Relaxed structures from a DFT study of Zn on Ga's site at the Ga core of the Lomer edge dislocation in GaAs (F-43m)

They can include metastable forms and reference structures, such as a clean host or a free molecule. Learned potentials proposed many of the starting structures, and made any amorphous part.

The defect in the dipole's cell (As280Ga279Zn, charge -1), relaxed in r2SCAN:
560
Lattice="19.9079 -20.1493 -2.0116 19.9108 20.1493 1.9971 0 0 16.0337" pbc="T T T"
Ga 19.95 -17.999 -0.007
As 22.047 -16.562 -0.009
As 18.089 -16.491 -0.005
Ga 24.438 -12.283 -0.009
Ga 20.454 -12.239 -0.006
Ga 16.551 -12.145 -0.005
Ga 12.634 -11.988 -0.003
As 26.511 -10.888 -0.009
As 18.536 -10.753 -0.007
As 22.464 -10.804 -0.006
As 10.616 -10.682 -0.002
As 14.641 -10.684 -0.003
Ga 8.625 -6.7 0.006
Ga 12.605 -6.688 0.002
Ga 16.513 -6.573 -0.001
Ga 20.38 -6.473 -0.006
Ga 24.394 -6.463 -0.008
Ga 28.486 -6.389 -0.009
Ga 32.562 -6.389 -0.01
As 10.608 -5.389 0.014
As 6.721 -5.244 0.015
As 14.513 -5.24 0.009
As 18.36 -5.037 -0.005
As 22.326 -5.024 -0.007
As 26.369 -4.976 -0.006
As 34.679 -4.976 -0.013
As 30.524 -4.873 -0.009
Ga 11.852 -1.225 0.038
Ga 5.542 -0.819 0.009
Ga 15.692 -0.822 -0.003
Ga 1.533 -0.738 0.003
Ga 19.697 -0.738 -0.006
Ga 23.736 -0.697 -0.004
Ga 37.314 -0.696 -0.014
Ga 27.794 -0.627 -0.009
Ga 33.255 -0.627 -0.01
Ga 9.422 -1.18 0.056
As 19.553 -19.399 1.996
Ga 18.309 -15.083 1.999
Ga 22.262 -15.138 1.995
As 20.342 -13.659 1.998
As 24.348 -13.736 1.995
As 16.48 -13.521 1.998
Ga 18.541 -9.363 1.999
Ga 22.469 -9.359 1.998
Ga 26.506 -9.397 1.994
Ga 30.524 -9.398 1.995
Ga 10.617 -9.344 2.004
Ga 14.633 -9.34 2.002
As 8.602 -8.034 2.01
As 12.626 -8.027 2.005
As 16.585 -7.94 2.003
As 20.478 -7.899 1.998
As 24.474 -7.924 1.997
As 28.507 -7.885 1.995
Ga 10.616 -4.036 2.006
Ga 6.836 -3.861 2.007
Ga 14.399 -3.865 2.004
Ga 18.171 -3.625 2
Ga 22.14 -3.592 1.997
Ga 26.235 -3.516 1.999
Ga 34.812 -3.516 1.991
Ga 30.525 -3.37 1.995
As 8.791 -2.519 2.007
As 12.442 -2.524 2.018
As 5.115 -2.214 2.008
As 16.117 -2.214 2.002
As 20.053 -2.144 1.998
As 24.065 -2.117 2
As 36.984 -2.116 1.99
As 28.221 -2.012 1.995
As 32.827 -2.011 1.995
Ga 8.193 1.929 2.015
Ga 13.053 1.918 2.006
Ga 4.059 2.107 2.008
Ga 17.178 2.104 2
Ga 21.192 2.147 2.001
Ga 25.107 2.212 1.996
Ga 35.947 2.214 1.993
Ga 28.791 2.669 1.998
Ga 32.262 2.668 1.991
As 10.619 3.114 2.004
As 6.246 3.475 2.006
As 14.991 3.474 2.002
As 19.097 3.586 2.002
As 23.054 3.655 1.997
As 26.767 3.927 1.997
As 34.285 3.927 1.992
As 30.526 4.267 1.995
Ga 8.603 7.727 2.005
Ga 12.631 7.725 2.005
Ga 16.706 7.867 2.004
Ga 20.688 7.908 1.999
Ga 24.589 8.001 1.999
Ga 28.51 8.161 1.996
As 10.617 9.244 2.003
As 14.631 9.26 2.004
As 18.679 9.346 2
As 22.605 9.395 1.999
As 26.5 9.461 1.998
Ga 24.626 13.574 2
Ga 16.745 13.685 2.001
Ga 20.757 13.672 1.999
As 18.812 15.124 2.001
As 22.777 15.108 2.001
Ga 19.95 -17.999 4
As 22.047 -16.562 4
As 18.089 -16.491 4.004
Ga 24.439 -12.283 4
Ga 20.456 -12.241 4.003
Ga 16.552 -12.146 4.003
Ga 12.634 -11.989 4.006
As 26.511 -10.888 3.998
As 18.539 -10.757 4.003
As 22.464 -10.805 4.003
As 10.616 -10.685 4.006
As 14.641 -10.686 4.005
Ga 8.63 -6.684 4.007
Ga 12.602 -6.68 4.006
Ga 16.508 -6.567 4.004
Ga 20.381 -6.475 4.003
Ga 24.394 -6.463 4.001
Ga 28.486 -6.389 4
Ga 32.562 -6.389 3.999
As 10.614 -5.372 4.007
As 6.726 -5.229 4.007
As 14.508 -5.23 4.005
As 18.362 -5.038 4.004
As 22.327 -5.025 4.001
As 26.37 -4.976 4.003
As 34.679 -4.976 3.995
As 30.524 -4.873 3.999
Ga 9.402 -1.235 4.008
Ga 11.836 -1.236 4.007
Ga 5.551 -0.813 4.008
Ga 15.685 -0.819 4.005
Ga 1.536 -0.736 4.01
Ga 19.696 -0.739 4.003
Ga 23.736 -0.697 4.004
Ga 37.315 -0.695 3.994
Ga 27.795 -0.627 3.999
Ga 33.255 -0.627 3.999
As 7.754 0.531 4.007
As 13.483 0.53 4.006
As 3.678 0.701 4.01
As 17.555 0.7 4.003
As 21.588 0.748 4.005
As 25.611 0.837 4.001
As 35.443 0.84 3.998
As 29.28 1.333 4.002
As 31.77 1.333 3.996
Ga 10.618 4.643 4.007
Ga 6.408 4.922 4.008
Ga 14.828 4.917 4.005
Ga 18.88 5.009 4.006
Ga 22.833 5.062 4.001
Ga 26.676 5.296 4.002
Ga 34.376 5.297 3.996
Ga 30.527 5.565 3.999
As 8.585 6.218 4.007
As 12.65 6.217 4.006
As 16.794 6.412 4.006
As 20.801 6.489 4.002
As 24.66 6.626 4.002
As 28.516 6.828 4
As 32.537 6.829 3.998
Ga 14.634 10.75 4.007
Ga 18.672 10.791 4.003
Ga 22.601 10.787 4.004
Ga 26.507 10.803 4.004
As 16.666 12.225 4.005
As 24.559 12.21 4.005
As 12.634 12.264 4.006
As 20.664 12.251 4.004
Ga 22.969 16.525 4.003
Ga 19 16.557 4.005
As 21.088 18.006 4.004
As 19.552 -19.399 6.004
Ga 18.31 -15.083 6.008
Ga 22.264 -15.138 6.004
As 20.343 -13.659 6.009
As 24.35 -13.738 6.004
As 16.48 -13.521 6.008
Ga 18.542 -9.363 6.006
Ga 22.469 -9.359 6.007
Ga 26.507 -9.398 6.002
Ga 30.525 -9.398 6.002
Ga 10.617 -9.344 6.009
Ga 14.634 -9.34 6.008
As 8.601 -8.034 6.004
As 12.626 -8.027 6.006
As 16.585 -7.94 6.006
As 20.478 -7.899 6.008
As 24.475 -7.924 6.005
As 28.507 -7.886 6.003
Ga 10.616 -4.036 6.008
Ga 6.835 -3.862 6.006
Ga 14.399 -3.866 6.006
Ga 18.171 -3.625 6.008
Ga 22.14 -3.592 6.005
Ga 26.236 -3.517 6.007
Ga 34.812 -3.516 6
Ga 30.525 -3.37 6.003
As 8.791 -2.52 6.007
As 12.442 -2.525 5.995
As 5.114 -2.214 6.007
As 16.117 -2.214 6.008
As 20.053 -2.143 6.007
As 24.065 -2.117 6.009
As 36.984 -2.116 5.998
As 28.221 -2.012 6.004
As 32.826 -2.011 6.003
Ga 8.193 1.929 5.999
Ga 13.054 1.918 6.005
Ga 4.059 2.108 6.011
Ga 17.178 2.104 6.006
Ga 21.192 2.147 6.009
Ga 25.107 2.213 6.005
Ga 35.947 2.214 6.002
Ga 28.791 2.669 6.007
Ga 32.262 2.669 6
As 10.619 3.113 6.01
As 6.246 3.475 6.011
As 14.992 3.474 6.008
As 19.097 3.586 6.01
As 23.054 3.655 6.006
As 26.767 3.927 6.006
As 34.285 3.927 6.001
As 30.526 4.268 6.003
Ga 8.603 7.727 6.008
Ga 12.631 7.725 6.008
Ga 16.706 7.867 6.008
Ga 20.687 7.908 6.006
Ga 24.588 7.999 6.007
Ga 28.509 8.159 6.004
As 10.617 9.244 6.01
As 14.631 9.26 6.01
As 18.679 9.346 6.006
As 22.604 9.394 6.007
As 26.498 9.458 6.005
Ga 24.636 13.585 6.005
Ga 16.746 13.686 6.009
Ga 20.76 13.675 6.008
As 18.814 15.124 6.009
As 22.78 15.111 6.006
Ga 19.952 -18 8.008
As 22.052 -16.563 8.008
As 18.091 -16.491 8.013
Ga 24.439 -12.284 8.008
Ga 20.455 -12.239 8.013
Ga 16.552 -12.145 8.011
Ga 12.634 -11.988 8.014
As 26.511 -10.888 8.007
As 18.537 -10.753 8.013
As 22.465 -10.805 8.012
As 10.616 -10.682 8.014
As 14.641 -10.684 8.012
Ga 8.625 -6.701 8.008
Ga 12.606 -6.688 8.009
Ga 16.514 -6.573 8.009
Ga 20.38 -6.473 8.012
Ga 24.394 -6.463 8.009
Ga 28.486 -6.389 8.008
Ga 32.562 -6.39 8.007
As 10.608 -5.391 8
As 6.721 -5.244 7.999
As 14.514 -5.24 8.001
As 18.361 -5.037 8.014
As 22.327 -5.024 8.01
As 26.37 -4.976 8.011
As 34.679 -4.976 8.004
As 30.524 -4.873 8.007
Ga 9.423 -1.18 7.956
Ga 11.853 -1.225 7.973
Ga 5.542 -0.82 8.006
Ga 15.693 -0.824 8.012
Ga 1.534 -0.738 8.017
Ga 19.697 -0.738 8.011
Ga 23.737 -0.697 8.013
Ga 37.314 -0.696 8.002
Ga 27.795 -0.627 8.008
Ga 33.255 -0.627 8.007
As 7.741 0.539 8.004
As 13.496 0.534 8.009
As 3.678 0.702 8.016
As 17.556 0.702 8.011
As 21.589 0.748 8.013
As 25.611 0.837 8.009
As 35.443 0.84 8.006
As 29.281 1.333 8.011
As 31.771 1.333 8.004
Ga 10.618 4.654 8.004
Ga 6.412 4.921 8.013
Ga 14.831 4.925 8.007
Ga 18.881 5.01 8.013
Ga 22.833 5.062 8.01
Ga 26.677 5.296 8.011
Ga 34.377 5.297 8.005
Ga 30.527 5.565 8.008
As 8.585 6.222 8.012
As 12.652 6.221 8.011
As 16.797 6.416 8.011
As 20.802 6.489 8.01
As 24.661 6.626 8.011
As 28.516 6.828 8.009
As 32.537 6.829 8.007
Ga 14.633 10.748 8.015
Ga 18.671 10.788 8.011
Ga 22.6 10.787 8.01
Ga 26.506 10.803 8.007
As 16.666 12.224 8.013
As 20.662 12.249 8.01
As 24.559 12.21 8.006
As 12.634 12.263 8.015
Ga 22.969 16.525 8.009
Ga 18.999 16.557 8.013
As 21.088 18.006 8.011
As 8.806 -2.578 9.917
As 12.408 -2.557 9.94
As 19.552 -19.398 10.013
Ga 18.31 -15.083 10.017
Ga 22.265 -15.139 10.012
As 20.344 -13.66 10.016
As 24.351 -13.739 10.012
As 16.48 -13.52 10.016
Ga 18.538 -9.359 10.017
Ga 22.469 -9.359 10.015
Ga 26.507 -9.398 10.011
Ga 30.524 -9.399 10.012
Ga 10.618 -9.344 10.019
Ga 14.635 -9.341 10.016
As 8.601 -8.035 10.015
As 12.628 -8.026 10.015
As 16.581 -7.932 10.02
As 20.477 -7.898 10.016
As 24.474 -7.924 10.014
As 28.507 -7.886 10.012
Ga 10.634 -4.102 10.025
Ga 6.801 -3.899 10.007
Ga 14.392 -3.871 9.992
Ga 18.162 -3.621 10.017
Ga 22.137 -3.592 10.014
Ga 26.234 -3.517 10.015
Ga 34.812 -3.517 10.008
Ga 30.524 -3.37 10.012
As 5.11 -2.22 10.01
As 16.105 -2.209 10.023
As 20.048 -2.144 10.015
As 24.063 -2.118 10.017
As 36.984 -2.116 10.006
As 28.22 -2.012 10.012
As 32.827 -2.011 10.012
Ga 8.224 1.946 9.973
Ga 13.059 1.926 10.002
Ga 4.067 2.108 10.014
Ga 17.175 2.108 10.012
Ga 21.192 2.147 10.017
Ga 25.107 2.212 10.013
Ga 35.949 2.214 10.01
Ga 28.791 2.669 10.015
Ga 32.262 2.668 10.009
As 10.626 3.129 10.01
As 6.258 3.474 10.02
As 14.991 3.485 10.008
As 19.096 3.587 10.017
As 23.054 3.655 10.014
As 26.767 3.927 10.015
As 34.286 3.927 10.009
As 30.527 4.267 10.012
Ga 8.604 7.728 10.017
Ga 12.63 7.724 10.018
Ga 16.704 7.864 10.018
Ga 20.687 7.908 10.015
Ga 24.589 8 10.015
Ga 28.51 8.161 10.013
As 10.617 9.244 10.018
As 14.63 9.259 10.02
As 18.677 9.344 10.015
As 22.605 9.395 10.015
As 26.499 9.461 10.011
Ga 24.626 13.574 10.011
Ga 16.744 13.684 10.017
Ga 20.756 13.672 10.015
As 18.812 15.123 10.016
As 22.776 15.107 10.01
Ga 19.952 -17.999 12.019
As 22.052 -16.563 12.016
As 18.091 -16.491 12.021
Ga 24.439 -12.284 12.017
Ga 20.455 -12.24 12.02
Ga 16.551 -12.145 12.02
Ga 12.635 -11.988 12.022
As 26.511 -10.888 12.015
As 18.537 -10.754 12.019
As 22.464 -10.805 12.019
As 10.616 -10.683 12.023
As 14.641 -10.683 12.021
Ga 8.617 -6.709 12.024
Ga 12.623 -6.694 12.022
Ga 16.498 -6.556 12.021
Ga 20.377 -6.472 12.019
Ga 24.393 -6.463 12.018
Ga 28.486 -6.389 12.017
Ga 32.561 -6.39 12.015
As 10.611 -5.412 12.023
As 6.723 -5.239 12.024
As 14.5 -5.209 12.022
As 18.358 -5.035 12.02
As 22.325 -5.024 12.018
As 26.369 -4.976 12.02
As 34.678 -4.977 12.012
As 30.524 -4.873 12.016
Ga 8.796 -1.498 12.023
Zn 12.4 -1.475 12.022
Ga 5.493 -0.839 12.024
Ga 15.69 -0.791 12.022
Ga 1.526 -0.744 12.027
Ga 19.701 -0.738 12.019
Ga 23.737 -0.697 12.021
Ga 37.314 -0.697 12.011
Ga 27.795 -0.627 12.016
Ga 33.255 -0.627 12.016
As 7.737 0.608 12.024
As 13.484 0.599 12.023
As 3.666 0.714 12.026
As 17.567 0.709 12.02
As 21.591 0.749 12.022
As 25.611 0.837 12.017
As 35.444 0.84 12.015
As 29.281 1.332 12.019
As 31.771 1.332 12.013
Ga 10.615 4.652 12.023
Ga 6.415 4.922 12.025
Ga 14.826 4.916 12.022
Ga 18.88 5.008 12.022
Ga 22.833 5.063 12.018
Ga 26.676 5.297 12.019
Ga 34.377 5.298 12.013
Ga 30.527 5.566 12.016
As 8.586 6.223 12.024
As 12.649 6.218 12.023
As 16.793 6.411 12.023
As 20.8 6.489 12.019
As 24.661 6.627 12.019
As 28.516 6.829 12.017
As 32.537 6.83 12.015
Ga 14.633 10.748 12.024
Ga 18.67 10.788 12.02
Ga 22.599 10.786 12.02
Ga 26.505 10.801 12.016
As 16.665 12.223 12.021
As 20.662 12.248 12.019
As 24.558 12.21 12.017
As 12.634 12.262 12.023
Ga 22.961 16.515 12.015
Ga 18.998 16.554 12.021
As 21.087 18.005 12.018
As 19.553 -19.399 14.022
Ga 18.309 -15.083 14.025
Ga 22.263 -15.138 14.022
As 20.342 -13.659 14.024
As 24.35 -13.738 14.02
As 16.48 -13.52 14.024
Ga 18.537 -9.359 14.022
Ga 22.468 -9.359 14.023
Ga 26.506 -9.398 14.02
Ga 30.524 -9.399 14.021
Ga 10.618 -9.344 14.027
Ga 14.635 -9.34 14.027
As 8.601 -8.035 14.033
As 12.628 -8.026 14.03
As 16.58 -7.932 14.022
As 20.476 -7.898 14.023
As 24.474 -7.924 14.022
As 28.507 -7.886 14.02
Ga 10.634 -4.102 14.021
Ga 6.801 -3.899 14.042
Ga 18.161 -3.622 14.024
Ga 22.137 -3.592 14.022
Ga 26.234 -3.517 14.024
Ga 34.812 -3.517 14.017
Ga 30.524 -3.37 14.02
As 5.11 -2.22 14.039
As 16.104 -2.209 14.021
As 20.048 -2.144 14.024
As 24.063 -2.118 14.025
As 36.984 -2.116 14.015
As 28.22 -2.012 14.02
As 32.827 -2.012 14.02
Ga 13.058 1.927 14.043
Ga 4.067 2.109 14.039
Ga 17.175 2.108 14.028
Ga 21.192 2.148 14.026
Ga 25.107 2.212 14.022
Ga 35.948 2.214 14.019
Ga 28.791 2.669 14.024
Ga 32.262 2.668 14.017
As 10.626 3.13 14.037
As 6.258 3.474 14.029
As 14.991 3.485 14.035
As 19.096 3.587 14.028
As 23.054 3.655 14.023
As 26.767 3.927 14.023
As 34.286 3.927 14.017
As 30.527 4.268 14.02
Ga 8.604 7.728 14.03
Ga 12.63 7.723 14.029
Ga 16.704 7.864 14.027
Ga 20.687 7.907 14.023
Ga 24.589 8 14.024
Ga 28.51 8.16 14.021
As 10.617 9.244 14.028
As 14.63 9.258 14.028
As 18.677 9.344 14.024
As 22.604 9.394 14.024
As 26.499 9.461 14.022
Ga 24.626 13.575 14.022
Ga 16.744 13.684 14.026
Ga 20.756 13.67 14.024
As 18.812 15.123 14.025
As 22.776 15.107 14.022
Ga 14.392 -3.87 14.051
As 8.806 -2.578 14.129
As 12.408 -2.556 14.105
Ga 8.224 1.946 14.075
As 7.741 0.54 16.044
As 13.495 0.535 16.035
As 3.677 0.702 16.037
As 17.556 0.702 16.029
As 21.589 0.748 16.03
As 25.611 0.837 16.026
As 35.443 0.84 16.023
As 29.28 1.332 16.027
As 31.77 1.332 16.021
Ga 10.617 4.654 16.043
Ga 6.411 4.92 16.037
Ga 14.832 4.925 16.036
Ga 18.881 5.01 16.032
Ga 22.833 5.063 16.027
Ga 26.677 5.297 16.027
Ga 34.376 5.297 16.022
Ga 30.527 5.566 16.024
As 8.585 6.222 16.035
As 12.652 6.221 16.035
As 16.797 6.416 16.035
As 20.802 6.489 16.028
As 24.661 6.627 16.028
As 28.516 6.829 16.025
As 32.537 6.83 16.024
Ga 14.633 10.748 16.033
Ga 18.67 10.788 16.028
Ga 22.6 10.786 16.028
Ga 26.505 10.801 16.027
As 16.665 12.223 16.03
As 20.662 12.249 16.029
As 24.559 12.21 16.027
As 12.634 12.263 16.032
Ga 22.961 16.515 16.029
Ga 18.998 16.554 16.03
As 21.087 18.005 16.03
